cadmium gallate (CdGa2O4) in Ama2, F_O defect (site 1 of 3), 1 of 24 replaced by HSE06 (remark: doubtful: it includes the strain energy of another functional's geometry) => substitution energy -0.18 eV